- Pb4Sn3Se2Te5 in R3m, No. 160, -1.5% biaxial strain in the (0001) plane: PET-OMat-S (machine-learned potential) volume 32 Å³ per atom
- NbAu4 in I4/mmm, No. 139: SevenNet-l3i5 (machine-learned potential) volume 18 Å³ per atom
- Na2BePbP2 in P3m1, No. 156, -3% biaxial strain in the (0001) plane: HSE06 calculated smallest direct gap 0.843 eV, energy relative to the unstrained cell 18.49 meV/atom, mean in-plane stress, positive in tension -4.711 GPa
- MgSO in Imm2, No. 44: HSE06 calculated band gap 2.1 eV
- V4TiSSe9 in P3m1: PBEsol density of states within about 0.4 eV of the Fermi level 0.643 states/eV per atom, spin polarisation near the Fermi level 31.54 %, largest spin moment on one atom 1.125 μB
- In2Se in Fmm2, No. 42, on the lattice of In2Te: HSE06 calculated band gap 0.0 eV
- Ta2NbN3 in P-6, No. 174: PBEsol volume 11 Å³ per atom
- NaBaAgHfS4 in I-4, No. 82: HSE06 calculated smallest direct gap 3.028 eV, hole mass (harmonic mean over directions) 0.849 m_e